Relaxed structures from a DFT study of Bi on As's site at the As core of the Frank partial of vacancy type in GaAs (F-43m)

They can include metastable forms and reference structures, such as a clean host or a free molecule. Learned potentials proposed many of the starting structures, and made any amorphous part.

The defect in the dipole's cell (As307BiGa308, charge -1, net moment 1 μB), relaxed in r2SCAN:
616
Lattice="21.3215 -21.2769 -1.8854 20.0624 21.2769 1.9412 0 0 16.0337" pbc="T T T"
As 23.968 -11.876 0.049
Ga 26.286 -11.04 0.026
As 26.292 -8.581 0.032
Ga 28.54 -7.616 0.006
As 33.069 -7.461 0.03
Ga 7.889 -6.601 0.047
Ga 35.273 -6.267 0.049
As 28.515 -5.207 0.021
Ga 24.013 -4.544 0.04
As 7.966 -4.126 0.041
Ga 30.559 -3.882 0.033
As 35.278 -3.74 0.049
Ga 3.355 -2.951 0.023
As 24.111 -2.109 0.037
Ga 29.548 -1.699 0.034
Ga 26.372 -1.223 0.021
As 3.478 -0.467 0.022
As 37.702 -0.359 0.047
As 19.098 -18.347 0.091
Ga 21.486 -17.584 0.092
As 21.579 -15.12 0.072
Ga 23.937 -14.34 0.057
Ga 16.945 -14.104 0.078
As 17.002 -11.64 0.072
Ga 19.348 -10.952 0.066
Ga 12.435 -10.402 0.074
As 19.383 -8.503 0.064
As 12.454 -7.952 0.086
Ga 21.704 -7.757 0.053
Ga 14.821 -7.395 0.062
As 21.715 -5.311 0.053
As 14.858 -4.965 0.058
Ga 17.202 -4.34 0.067
Ga 10.373 -3.599 0.1
Ga 37.636 -2.856 0.054
As 17.267 -1.921 0.074
Ga 19.576 -1.178 0.056
Ga 12.942 -0.719 0.173
As 12.61 1.672 0.831
Bi 10.361 -1.046 1.106
Ga 9.459 7.568 1.784
As 7.339 6.201 1.941
As 14.09 7.642 1.916
As 9.528 10.027 1.874
As 16.305 11.019 1.946
Ga 11.683 11.327 1.909
Ga 27.448 -14.28 2.038
As 27.467 -11.78 2.042
Ga 29.684 -10.624 2.015
As 29.76 -8.161 2.03
Ga 25.152 -7.766 2.039
Ga 31.893 -6.789 2.038
As 25.156 -5.315 2.041
Ga 27.414 -4.386 2.025
As 31.889 -4.278 2.039
As 4.493 -3.836 2.03
Ga 6.873 -3.135 2.023
Ga 34.053 -2.939 2.046
As 27.736 -1.955 2.027
Ga 23.003 -1.248 2.045
As 6.995 -0.614 2.021
As 34.059 -0.309 2.039
Ga 38.945 0.448 2.048
Ga 31.872 0.994 2.029
As 22.994 1.18 2.043
Ga 25.299 1.957 2.031
As 4.937 2.821 2.01
As 32.153 3.477 2.021
Ga 7.346 3.629 2.013
Ga 34.538 4.03 2.024
As 25.301 4.365 2.021
As 18.543 4.522 2.042
Ga 27.646 4.935 2.019
Ga 20.83 5.307 2.023
As 34.65 6.515 2.013
As 27.725 7.367 2.004
As 20.849 7.747 1.99
Ga 30.103 7.872 2.008
Ga 23.163 8.49 1.995
Ga 16.333 8.576 1.959
As 30.126 10.328 2
As 23.195 10.934 1.981
Ga 25.537 11.624 1.99
Ga 18.611 11.863 1.962
As 25.58 14.073 1.982
As 18.637 14.319 1.953
Ga 20.978 15.105 1.963
As 21.043 17.564 1.955
As 22.663 -18.409 2.105
Ga 17.931 -17.495 2.094
As 25.108 -15.144 2.07
As 18.059 -15.016 2.081
Ga 20.421 -14.281 2.077
As 20.479 -11.818 2.069
As 13.549 -11.339 2.073
Ga 22.815 -11.047 2.056
Ga 15.902 -10.721 2.077
As 22.844 -8.588 2.054
As 15.929 -8.272 2.079
As 8.976 -7.563 2.056
Ga 18.275 -7.628 2.071
Ga 11.354 -7.045 2.107
As 18.305 -5.192 2.075
As 11.386 -4.604 2.129
Ga 20.616 -4.457 2.061
Ga 13.773 -4.166 2.097
As 20.699 -2.019 2.06
Ga 16.219 -1.106 2.123
Ga 4.699 0.321 2.05
As 16.276 1.295 2.091
Ga 18.534 2.093 2.059
Ga 13.985 5.247 2.126
As 13.885 -1.772 2.157
As 11.559 4.739 2.517
As 12.752 1.496 3.354
As 10.842 6.875 3.652
Ga 12.893 8.268 3.898
As 12.89 10.702 3.919
Ga 15.128 11.764 3.949
As 15.147 14.243 3.941
As 17.499 17.595 3.947
As 19.96 20.875 3.943
Ga 26.271 -11.035 4.046
As 26.282 -8.576 4.047
Ga 28.515 -7.582 4.027
As 33.075 -7.476 4.039
As 28.501 -5.183 4.037
Ga 24.019 -4.545 4.048
As 7.907 -4.151 4.043
Ga 30.557 -3.88 4.041
As 35.277 -3.741 4.047
Ga 3.344 -2.961 4.029
Ga 29.547 -1.697 4.021
Ga 26.376 -1.227 4.042
As 3.433 -0.477 4.03
Ga 1.118 0.394 4.014
As 30.533 0.502 4.038
Ga 35.353 0.511 4.035
As 26.401 1.153 4.044
Ga 21.866 2.021 4.048
Ga 15.046 2.102 4.017
As 8.538 2.604 4.02
As 35.611 3.043 4.032
Ga 3.735 3.654 3.996
As 28.734 4.122 4.042
As 21.917 4.455 4.036
Ga 31.122 4.484 4.038
Ga 24.222 5.198 4.041
Ga 17.431 5.342 4.043
As 31.21 6.941 4.018
Ga 33.576 7.481 4.02
As 24.272 7.627 4
As 17.438 7.776 3.983
Ga 26.611 8.283 3.987
Ga 19.733 8.585 3.996
As 26.643 10.715 3.987
As 19.748 11.033 3.973
Ga 29.017 11.258 4.002
Ga 22.074 11.799 3.982
As 22.118 14.253 3.972
Ga 24.472 14.974 3.984
Ga 17.465 15.125 3.954
Ga 19.869 18.398 3.955
As 19.095 -18.347 4.103
Ga 21.483 -17.585 4.108
As 21.574 -15.121 4.087
Ga 23.93 -14.341 4.076
Ga 16.943 -14.111 4.084
As 23.958 -11.875 4.064
As 17.003 -11.648 4.078
Ga 19.349 -10.955 4.074
Ga 12.449 -10.421 4.081
As 19.387 -8.506 4.073
As 12.476 -7.983 4.089
Ga 21.707 -7.759 4.061
Ga 14.832 -7.392 4.104
Ga 7.867 -6.623 4.052
Ga 35.274 -6.27 4.055
As 21.72 -5.313 4.062
As 14.872 -4.961 4.126
Ga 17.215 -4.345 4.094
Ga 37.634 -2.855 4.061
As 24.114 -2.111 4.051
As 17.317 -1.928 4.119
Ga 19.609 -1.171 4.078
Ga 12.714 -0.795 4.108
As 37.698 -0.358 4.051
Ga 8.196 0.094 4.084
As 19.57 1.26 4.092
As 15.172 4.496 4.081
Ga 10.287 -3.656 4.157
Ga 11.013 3.081 4.226
As 10.344 -1.225 4.744
Ga 28.614 1.833 4.799
Ga 9.554 7.316 5.784
As 9.597 9.869 5.828
As 7.342 6.141 5.894
As 13.992 7.516 5.932
Ga 11.684 11.302 5.921
Ga 27.49 -14.314 6.041
As 27.486 -11.804 6.032
Ga 29.715 -10.672 5.953
As 29.774 -8.192 6.001
Ga 31.893 -6.789 6.036
Ga 27.412 -4.377 6.046
As 31.891 -4.275 6.044
As 4.474 -3.846 6.037
As 27.752 -1.949 6.045
As 34.122 -0.339 6.049
Ga 4.659 0.329 6.027
Ga 31.932 0.874 6.039
Ga 25.225 1.917 6.038
As 4.944 2.816 5.994
As 32.149 3.414 6.03
Ga 7.374 3.586 6.005
Ga 34.523 4.019 6.035
As 25.342 4.346 6.028
Ga 27.67 5.067 6.025
Ga 20.806 5.293 6.041
As 34.647 6.505 6.028
As 27.709 7.462 6.012
As 20.857 7.735 5.997
Ga 30.105 7.887 6.016
Ga 16.246 8.51 5.977
Ga 23.168 8.485 6.002
As 30.135 10.337 6.009
As 23.189 10.926 5.989
As 16.281 10.974 5.959
Ga 25.534 11.593 5.997
Ga 18.589 11.84 5.973
As 25.567 14.044 5.989
As 18.624 14.302 5.962
Ga 20.966 15.094 5.972
As 21.033 17.555 5.963
As 22.683 -18.409 6.111
Ga 17.928 -17.493 6.104
As 25.131 -15.151 6.071
As 18.055 -15.014 6.093
Ga 20.415 -14.28 6.089
As 20.476 -11.816 6.081
As 13.546 -11.337 6.095
Ga 22.81 -11.043 6.069
Ga 15.904 -10.741 6.088
As 22.842 -8.585 6.067
As 15.941 -8.301 6.093
Ga 25.149 -7.758 6.052
As 8.976 -7.567 6.06
Ga 18.281 -7.64 6.085
Ga 11.364 -7.087 6.091
As 25.155 -5.308 6.055
As 18.313 -5.207 6.092
As 11.411 -4.661 6.09
Ga 20.62 -4.467 6.072
Ga 13.746 -4.012 6.107
Ga 6.849 -3.165 6.054
Ga 34.07 -2.955 6.054
As 20.698 -2.032 6.084
As 13.847 -1.564 6.138
Ga 22.999 -1.259 6.062
Ga 16.2 -1.041 6.096
As 6.924 -0.638 6.064
Ga 38.934 0.449 6.064
As 22.949 1.168 6.05
As 16.057 1.363 6.129
Ga 18.388 2.104 6.077
As 18.507 4.532 6.067
Ga 13.891 5.066 6.064
As 12.103 3.423 6.356
As 10.379 -1.196 7.329
Ga 28.613 1.834 7.272
As 10.706 6.843 7.836
Ga 12.825 8.188 7.93
As 12.873 10.653 7.931
As 15.139 14.236 7.95
Ga 26.286 -11.038 8.039
As 26.292 -8.58 8.047
Ga 28.54 -7.615 8.021
As 33.07 -7.463 8.047
As 28.515 -5.206 8.037
As 7.921 -4.164 8.046
Ga 30.559 -3.883 8.049
Ga 10.29 -3.611 7.998
Ga 3.351 -2.956 8.042
Ga 29.55 -1.699 8.048
Ga 26.377 -1.222 8.044
As 3.469 -0.471 8.048
Ga 8.327 0.175 7.956
Ga 1.143 0.394 8.028
As 30.531 0.503 8.038
As 26.401 1.158 8.033
As 8.579 2.809 8.035
As 35.609 3.041 8.042
Ga 3.767 3.647 8.003
As 28.732 4.127 8.013
As 21.922 4.451 8.039
Ga 31.121 4.484 8.019
Ga 24.225 5.195 8.014
As 31.209 6.94 8.02
Ga 33.574 7.482 8.032
As 24.269 7.625 8.012
As 17.445 7.776 7.978
Ga 26.609 8.28 8.033
Ga 19.738 8.583 7.99
As 26.64 10.712 8.013
As 19.748 11.03 7.979
Ga 29.014 11.256 8.01
Ga 15.107 11.749 7.954
Ga 22.073 11.795 7.989
As 22.112 14.248 7.979
Ga 24.464 14.964 7.986
Ga 17.459 15.122 7.963
As 17.495 17.593 7.955
Ga 19.867 18.398 7.965
As 19.954 20.876 7.965
As 19.1 -18.348 8.108
Ga 21.489 -17.586 8.109
As 21.58 -15.122 8.089
Ga 23.938 -14.342 8.074
Ga 16.944 -14.107 8.099
As 23.968 -11.877 8.065
As 17.004 -11.644 8.097
Ga 19.349 -10.955 8.088
Ga 12.433 -10.404 8.1
As 19.388 -8.507 8.09
As 12.453 -7.955 8.116
Ga 21.707 -7.758 8.074
Ga 14.819 -7.392 8.081
Ga 7.871 -6.629 8.061
Ga 35.273 -6.269 8.067
As 21.72 -5.313 8.078
As 14.855 -4.962 8.082
Ga 24.017 -4.544 8.062
Ga 17.197 -4.334 8.087
As 35.278 -3.741 8.066
Ga 37.635 -2.856 8.073
As 24.118 -2.11 8.065
As 17.26 -1.915 8.106
Ga 19.569 -1.176 8.084
Ga 12.683 -0.606 8.115
As 37.696 -0.36 8.072
Ga 35.351 0.51 8.065
As 19.571 1.256 8.051
Ga 21.866 2.017 8.054
As 15.106 4.515 8.11
Ga 17.381 5.345 8.075
Ga 14.949 2.11 8.229
Ga 10.725 4.322 8.15
As 12.599 1.735 8.889
Ga 9.469 7.56 9.791
As 7.354 6.185 9.946
As 14.091 7.647 9.935
As 9.532 10.021 9.887
Ga 11.684 11.324 9.925
Ga 27.453 -14.281 10.039
As 27.469 -11.781 10.05
Ga 29.685 -10.625 10.025
As 29.761 -8.161 10.044
Ga 27.417 -4.387 10.043
As 4.5 -3.833 10.044
Ga 6.888 -3.154 10.043
As 27.74 -1.955 10.049
As 7.11 -0.643 9.999
Ga 4.786 0.314 10.02
Ga 31.87 0.994 10.048
Ga 25.298 1.956 10.048
As 4.964 2.818 10.021
As 32.151 3.477 10.039
Ga 7.383 3.603 10.031
Ga 34.537 4.028 10.045
As 25.299 4.363 10.039
Ga 27.644 4.933 10.037
Ga 20.822 5.304 10.04
As 34.65 6.513 10.04
As 27.723 7.366 10.022
As 20.844 7.743 10.008
Ga 30.102 7.871 10.025
Ga 23.158 8.484 10.012
Ga 16.334 8.578 9.976
As 30.124 10.326 10.018
As 23.188 10.927 9.998
As 16.306 11.02 9.964
Ga 25.528 11.613 10.005
Ga 18.611 11.863 9.979
As 25.566 14.058 9.995
As 18.636 14.319 9.97
Ga 20.977 15.104 9.981
As 21.04 17.562 9.972
As 22.675 -18.411 10.117
Ga 17.933 -17.496 10.111
As 25.115 -15.15 10.08
As 18.061 -15.018 10.1
Ga 20.423 -14.283 10.095
As 20.482 -11.82 10.088
As 13.545 -11.328 10.101
Ga 22.817 -11.048 10.073
Ga 15.898 -10.716 10.096
As 22.847 -8.591 10.073
As 15.924 -8.267 10.098
Ga 25.155 -7.768 10.056
As 8.964 -7.559 10.074
Ga 18.271 -7.625 10.089
Ga 11.318 -6.958 10.086
Ga 31.893 -6.79 10.054
As 25.159 -5.317 10.06
As 18.299 -5.19 10.093
As 11.325 -4.495 10.089
Ga 20.611 -4.456 10.079
As 31.889 -4.279 10.055
Ga 13.725 -4.11 10.078
Ga 34.053 -2.94 10.063
As 20.692 -2.019 10.082
As 13.732 -1.717 10.072
Ga 22.998 -1.248 10.067
Ga 16.093 -1.085 10.095
As 34.057 -0.31 10.059
Ga 38.949 0.449 10.07
As 22.992 1.179 10.059
As 16.26 1.309 10.102
Ga 18.521 2.092 10.074
As 18.535 4.522 10.057
Ga 13.988 5.252 10.139
As 11.568 4.738 10.547
As 12.743 1.496 11.394
As 10.845 6.879 11.67
Ga 12.893 8.269 11.917
As 12.891 10.704 11.937
Ga 28.517 -7.584 12.043
Ga 29.548 -1.697 12.035
Ga 12.55 -0.814 12.042
As 3.509 -0.472 12.026
Ga 8.364 0.059 12.033
Ga 1.169 0.39 12.018
Ga 15.031 2.102 12.031
As 8.545 2.602 12.042
Ga 3.747 3.645 12.008
As 31.209 6.943 12.036
Ga 33.572 7.488 12.043
As 24.271 7.626 12.017
As 17.437 7.775 12.001
Ga 26.61 8.285 12.005
Ga 19.732 8.585 12.013
As 26.642 10.717 12.004
As 19.748 11.033 11.991
Ga 29.016 11.263 12.019
Ga 15.129 11.765 11.967
Ga 22.074 11.8 11.999
As 15.149 14.244 11.959
As 22.12 14.254 11.989
Ga 24.475 14.975 12
Ga 17.467 15.126 11.973
As 17.504 17.595 11.965
Ga 19.876 18.397 11.976
As 19.966 20.874 11.969
As 19.101 -18.348 12.118
Ga 21.49 -17.588 12.121
As 21.579 -15.124 12.101
Ga 23.935 -14.344 12.087
Ga 16.943 -14.109 12.101
As 23.962 -11.879 12.079
As 17.003 -11.645 12.094
Ga 19.349 -10.954 12.09
Ga 26.274 -11.039 12.058
Ga 12.434 -10.369 12.09
As 26.285 -8.579 12.063
As 19.385 -8.505 12.088
As 12.442 -7.913 12.088
Ga 21.707 -7.759 12.077
As 33.075 -7.474 12.056
Ga 14.81 -7.364 12.105
Ga 7.866 -6.607 12.075
Ga 35.274 -6.269 12.072
As 21.719 -5.314 12.078
As 28.504 -5.185 12.055
As 14.834 -4.93 12.112
Ga 24.018 -4.547 12.065
Ga 17.184 -4.33 12.095
As 7.911 -4.144 12.067
Ga 30.558 -3.879 12.058
As 35.278 -3.741 12.065
Ga 10.26 -3.503 12.135
Ga 3.369 -2.955 12.051
Ga 37.636 -2.855 12.078
As 24.114 -2.112 12.068
As 17.244 -1.912 12.09
Ga 19.557 -1.172 12.077
Ga 26.376 -1.228 12.06
As 37.7 -0.359 12.069
As 30.531 0.503 12.056
Ga 35.353 0.51 12.053
As 26.4 1.153 12.061
As 19.567 1.259 12.101
Ga 21.863 2.018 12.063
As 35.612 3.041 12.051
As 28.734 4.124 12.06
As 15.167 4.496 12.1
As 21.912 4.453 12.052
Ga 31.121 4.485 12.055
Ga 24.218 5.197 12.059
Ga 17.426 5.341 12.06
Ga 11.011 3.081 12.257
As 10.32 -1.195 12.831
Ga 28.612 1.834 12.816
Ga 9.549 7.328 13.789
As 9.595 9.877 13.844
As 7.336 6.161 13.901
Ga 11.683 11.305 13.938
As 27.485 -11.801 14.05
Ga 29.714 -10.669 13.97
As 29.774 -8.19 14.02
Ga 4.729 0.318 14.048
As 4.946 2.816 14.011
As 32.15 3.414 14.047
Ga 7.359 3.613 14
As 25.343 4.346 14.044
Ga 27.671 5.07 14.042
As 34.648 6.507 14.045
As 13.992 7.516 13.953
As 27.71 7.467 14.029
As 20.856 7.734 14.014
Ga 30.107 7.895 14.034
Ga 16.246 8.51 13.995
Ga 23.168 8.487 14.02
As 30.132 10.348 14.028
As 23.19 10.927 14.006
As 16.282 10.974 13.977
Ga 25.535 11.599 14.015
Ga 18.591 11.842 13.991
As 25.569 14.05 14.008
As 18.63 14.305 13.98
Ga 20.974 15.099 13.99
As 21.051 17.56 13.981
As 22.682 -18.41 14.128
Ga 17.93 -17.494 14.119
As 25.13 -15.149 14.087
As 18.057 -15.014 14.108
Ga 20.418 -14.281 14.102
Ga 27.487 -14.308 14.056
As 20.478 -11.817 14.095
As 13.539 -11.319 14.095
Ga 22.812 -11.045 14.083
Ga 15.9 -10.73 14.098
As 22.843 -8.586 14.082
As 15.929 -8.287 14.093
Ga 25.15 -7.762 14.068
Ga 18.271 -7.633 14.093
As 8.982 -7.548 14.081
Ga 11.358 -7.008 14.118
Ga 31.892 -6.788 14.053
As 25.156 -5.311 14.07
As 18.298 -5.199 14.092
As 11.375 -4.568 14.103
Ga 20.609 -4.465 14.081
Ga 27.413 -4.378 14.062
As 31.891 -4.274 14.062
Ga 13.731 -4.013 14.123
As 4.506 -3.829 14.064
Ga 6.892 -3.121 14.081
Ga 34.07 -2.955 14.07
As 20.678 -2.03 14.078
As 27.752 -1.95 14.061
As 13.793 -1.569 14.084
Ga 22.985 -1.259 14.069
Ga 16.162 -1.061 14.106
As 7.017 -0.603 14.052
As 34.121 -0.34 14.065
Ga 38.95 0.448 14.073
Ga 31.932 0.874 14.056
As 22.948 1.168 14.065
As 16.068 1.348 14.127
Ga 25.225 1.917 14.055
Ga 18.398 2.099 14.09
Ga 34.523 4.02 14.052
As 18.504 4.527 14.084
Ga 13.888 5.065 14.084
Ga 20.805 5.291 14.058
As 12.094 3.438 14.396
Ga 28.613 1.835 15.289
As 10.688 6.868 15.852
Ga 12.823 8.192 15.948
As 12.871 10.656 15.949
Ga 8.291 0.279 16.02
Ga 1.151 0.393 16.036
As 26.401 1.157 16.05
As 8.535 2.884 16.049
Ga 3.762 3.65 16.015
As 28.733 4.129 16.029
Ga 31.122 4.486 16.035
Ga 24.228 5.198 16.03
As 31.209 6.943 16.036
Ga 33.571 7.495 16.041
As 24.273 7.629 16.029
As 17.443 7.768 15.996
Ga 19.738 8.58 16.007
As 26.645 10.721 16.03
As 19.75 11.03 15.996
Ga 29.018 11.272 16.031
Ga 15.107 11.75 15.971
Ga 22.077 11.8 16.006
As 15.14 14.238 15.966
As 22.122 14.255 15.998
Ga 24.476 14.981 16.006
Ga 17.462 15.123 15.979
As 17.501 17.595 15.971
Ga 19.876 18.399 15.979
As 19.978 20.876 15.966
As 30.53 0.503 16.054
Ga 35.355 0.51 16.077
As 19.576 1.254 16.066
Ga 21.871 2.017 16.07
As 35.611 3.041 16.056
As 15.098 4.497 16.133
As 21.925 4.452 16.055
Ga 17.381 5.333 16.096
Ga 26.613 8.288 16.05
Ga 14.995 2.08 16.224
Ga 10.692 4.368 16.157
